LDA gives Li4SiGeS6 in Cm a Li2GeS3–Li2SiS3 mixing energy (Imm2 endmembers as reference) of -0.878 meV atom⁻¹.